gaseous WF5(OSiMe3)⁺, doublet, cation of: pentafluoro(trimethylsiloxo)tungsten by ωB97X-D3(BJ) -> distance from the W centre to the nearest ligand F atom 1.816 angstrom, longest W–F distance from the central atom to a ligand 1.857 angstrom, distance between the tungsten and oxygen atoms 1.905 angstrom, θ_min(F–W–F) 88 degrees, widest angle at tungsten between two W–F bonds 177 degrees, minimum bond angle θ(F–W–O) 87 degrees
the gas-phase reaction IrCl(cod) → IrCl + cod, cod: 1,5-cyclooctadiene by r2SCAN-D4//PBE0-D3(BJ) (remark: not checked against measurements; spin-orbit coupling is treated only roughly) -> BDE_298 443.6 kJ mol⁻¹
aqueous conversion of [Si(C3H3O4)(OH)3] (tetrahedral, singlet, ligand bound by 1 carboxyl O, protonated at carboxyl O) to [Si(C3H2O4)(OH)2] (tetrahedral, singlet, ligand bound by 2 carboxyl O), balanced by liquid water; ligand, in any protonation state: malonate by PBE0-D3(BJ)/SMD//B3LYP-D4 with no outer waters (remark: not checked against measurements) -> standard free energy change ΔG° at 25 °C 10.5 kJ mol⁻¹
F/Si(100) at a coverage of 16.9 nm⁻² (substrate initially bare with p(2×2) buckled dimers), recoil ejection of SiF3 from the surface, one run with SiF3 recoiling as a unit at an initial 4.183 eV along the outward normal, bound to the surface by 1 Si–Si bond, its Si starting 0.67 Å below the uppermost atom, 1.18 nm² supercell at 0 K by r2SCAN molecular dynamics -> ΔE_pot(t = 16.99 fs) 0.69 eV, ΔE_pot(t = 39.57 fs) 1.78 eV, ΔE_pot(t = 62.45 fs) 2.68 eV, ΔE_pot(t = 98.41 fs) 3.41 eV
amorphous SiBCN with 8% H (modelled as Si28B24N54C8H10), reaction B-C + HF → B-F + H-C of one molecule with one B-C bond, at one 1.57 Å bond picked as typical, with the attacked B bonded to 2 N and 1 C, and the leaving C to 2 B and 2 Si at angles of 108°, 113° and 114° to the bond by r2SCAN+rVV10 (remark: the glass is a bond-switching model; this glass's gap and easiest reactions may be those of defects; the molecule splits at another bond first) -> zero-point vibrational energy correction to the reaction energy (isolated molecule and bare glass as reactants) 0.14 eV
zinc blende GaN with Sr on 8.33% of the cation sites and Sn on 8.33% of the cation sites, stress-free, one quasi-random Ga40Sr4Sn4N48 cell by DFT-PBEsol (remark: not checked against measurements) -> energy relative to the wurtzite-type (B4) structure 14.6 meV per formula unit
one nitrogen atom incorporated on the cobalt sublattice of CoSi at 3.0 Å below the Co/Si-terminated (100) face, N does not stay on-site when relaxed by BEEF-vdW on rescaled rev-vdW-DF2 geometries (remark: the same calculation in rev-vdW-DF2 missed its lab check on pure metals; the clean slab may be magnetic) -> N-for-Co substitutional energy with μ(N) = E(NH3, gas) − (3/2)E(H2, gas) and μ(Co) = E(FM bulk Co) per atom 3.75 eV
free-standing (111) slab of polar orthorhombic (Pca21) Hf0.5Zr0.5O2 with 3 cation layers, adsorbed OH⁻/H⁺ pairs at 1 per 45 Å² (anion on the positive face, cation on the negative), alternately stacked Hf and Zr planes, polar direction parallel to c by r2SCAN+rVV10 (remark: not checked against measurements) -> average cation–OH bond length for 2-fold coordinated OH on the positive polar surface 2.26 angstrom, average Bader charge of OH coordinated to 2 cations on the positively polarized surface -0.69 e